Within HSE06, Al (P4_132) (remark: doubtful) is found to have a density of states within about 0.4 eV of the Fermi energy of 0.338 states/eV per atom.
Within HSE06, K2Mg2CuAgSe4 (P-1) is found to have a theoretical band gap of 3.16 eV.
Within r2SCAN, Mg substituting for Sc in Sc4Os7Ge6 (Im-3m) (1 in 8) is found to have a density of states within about 0.4 eV of the Fermi energy of 0.727 states/eV per atom.
The (11-20) surface of C1 Ga1 Zr2 (R3m) (4.9 Å film) was studied in HISS, where its density of states within about 0.2 eV of the Fermi energy equals 0.459 states/eV per atom.
Fe1 Pt2 Ti1 (P4/mmm) was studied in PBEsol (remark: doubtful), where its density of states within about 0.4 eV of the Fermi energy equals 0.555 states/eV per atom, its degree of spin polarisation around EF equals -73.64 % and its largest on-site spin moment equals 2.283 μ_B.
Within r²SCAN+SOC, the (100) surface of Ga2 Mn5 Zn1 (I4/mmm) (3.8 Å film) (remark: doubtful) is found to have an E_vac − EF of 4.21 eV.
Ba1 In4 P4 Sr1 (P2/m) was studied in PBEsol, where its compression modulus equals 55 GPa.
The (11-20) surface of Al2 As1 B2 P3 (P3m1) (8.8 Å film) was studied in PBEsol, where its ionisation energy equals 5.09 eV.
The (110) surface of Al2 Cu1 Ru1 (Fm-3m) (6.3 Å film) was studied in vdW-DF-C09, where its density of states within about 0.2 eV of the Fermi energy equals 0.442 states/eV per atom.
Within r2SCAN, a neutral Fe vacancy (next to 8 Fe) in Fe5Al3 (Im-3m) (32-atom cell) is found to have a mean outward NN displacement Δr around the defect of -0.261 Å and a displacement d_max of the most displaced host atom of 0.261 Å.
Within PBEsol, a F dopant on an O site (F_{O}) (2-fold site) in Al5 N3 O3 (Pmm2) (1 in 12) is found to have a ΔE_sub of 1.37 eV.
Within r²SCAN+SOC, the (10-10) surface of Cu1 Mg3 Y3 Zn2 (P-62m) (12.8 Å film) (remark: doubtful: it includes the strain energy of another functional's geometry) is found to have a surface energy of 1.31 J m⁻².
Within PET-OMat-S (machine-learned potential), an Ir dopant on a Rh site (Ir_{Rh}) (site 1 of 2) in As2 Rh1 Si3 (P1) (1 in 6) is found to have a ΔE_sub of 0.00 eV.
Within r2SCAN, the (010) surface of Mo3 Ta1 W1 (Cm) (6.7 Å film) is found to have an average distance from each atom to its closest neighbor of 2.677 Å, a film thickness (nucleus to nucleus) of 4.523 Å and a minimum interatomic distance of 2.654 Å.
LuIrSn (P-62m) was studied in HSE12, where its theoretical band gap equals 0.00 eV.
Ge8 Ni3 Pt5 Si8 (I4/mmm) was studied in r²SCAN+rVV10 (remark: doubtful: it includes the strain energy of another functional's geometry), where its formation energy equals -0.30 eV/atom.
Within HISS, the (010) surface of Al3 Cu2 Hf1 Ni1 Sc2 (Amm2) (12.0 Å film) (remark: doubtful: it includes the strain energy of another functional's geometry) is found to have a surface energy of 1.86 J m⁻².
Within HSE06, a Cu dopant on a Mg site (Cu_{Mg}) (4-fold site) in Mg2 O4 Si1 (Cmc2_1) (1 in 20) is found to have a theoretical widest DOS gap near the Fermi level EF of 4.107 eV, a theoretical energy separation between the highest filled and lowest empty states of 4.107 eV, a total spin magnetic moment of the cell of 1 μ_B and a largest on-site spin moment of 0.738 μ_B. In the lab, undoped Mg2 O4 Si1 (forsterite, Pnma) shows a band gap of 8.4 eV (single crystal).
The (100) surface of Ni5Ga2Sb (I4/mmm) (3.7 Å film) was studied in r2SCAN, where its surface energy equals 1.44 J m⁻².
Within PET-OMAD-S (machine-learned potential), Hg3Zn2Se2Te3 (Cm) (remark: without LO-TO splitting) is found to have a highest-frequency Γ mode without LO–TO splitting of 200 cm^-1.
A P dopant on a Te site (P_{Te}) (next to 5 La and 1 Te) in La3 N1 Te3 (C2/m) (16.7% P) was studied in BEEF-vdW, where its total spin magnetic moment of the cell equals 1 μ_B and its largest on-site spin moment equals 0.193 μ_B.
Within rVV10, a neutral Cu interstitial defect (Cu_{i}) in Mo1 Te8 Ti1 W2 (Pmm2) (24-atom cell, from the pure elements) is found to have a formation energy E_f of 1.05 eV.
The (110) surface of Al1 Ga2 N3 (C222_1) (8.5 Å film) was studied in r2SCAN, where its average distance from each atom to its closest neighbor equals 1.865 Å, its film thickness (nucleus to nucleus) equals 7.886 Å and its minimum interatomic distance equals 1.801 Å.
Within r²SCAN+rVV10, a neutral vacancy on the S sublattice (V_{S}) (site 4 of 8) in Pt2 S8 Se2 Sn3 (P3m1) (60-atom cell) is found to have a theoretical widest DOS gap near the Fermi level EF of 0.383 eV and a theoretical energy separation between the highest filled and lowest empty states of 0.383 eV.
Ag1 Pt3 (R-3m) was studied in r2SCAN, where its density of states within about 0.4 eV of the Fermi energy equals 0.775 states/eV per atom.
A neutral Ba vacancy (11-fold site) in Ba2VS4 (P21/m) (28-atom cell) was studied in r2SCAN, where its mean outward NN displacement Δr around the defect equals 0.057 Å and its displacement d_max of the most displaced host atom equals 0.274 Å.
A neutral vacancy on the Ti sublattice (V_{Ti}) (next to 3 C and 3 N) in C4 N3 O1 Ti8 (R-3m) (32-atom cell) was studied in r2SCAN, where its mean outward NN displacement Δr around the defect equals 0.074 Å and its displacement d_max of the most displaced host atom equals 0.097 Å.
Ge substituting for P (next to 4 Ga) in InGa3P4 (Amm2) (1 in 16) was studied in r2SCAN, where its unit cell dimension a equals 3.945 Å, its unit cell dimension b equals 7.847 Å, its c equals 11.24 Å, its average distance from the dopant site to its 4 nearest neighbors equals 2.459 Å and its relative change in volume per atom equals 0.737 %.
Within r2SCAN, a Si dopant on a Ge site (Si_{Ge}) (site 1 of 2) in Ge4 Ir4 La1 Sr1 (P4/mmm) (1 in 16) is found to have a density of states within about 0.4 eV of the Fermi energy of 0.349 states/eV per atom.
The (010) surface of Cd1 Pb5 Se6 (C2/m) (12.8 Å film) was studied in MACE-MPA-0 (machine-learned potential), where its surface energy equals 0.24 J m⁻².
The (100) surface of Ag1 Au1 Zr6 (I4/mmm) (6.7 Å film) was studied in HSE06, where its density of states within about 0.2 eV of the Fermi energy equals 1.005 states/eV per atom.
Within PBEsol, Ta substituting for Pb in tetragonal PbTiO3 (P4mm) (1 in 8) (remark: doubtful) is found to have a total spin magnetic moment of the cell of 0.097 μ_B and a largest on-site spin moment of 0.009 μ_B.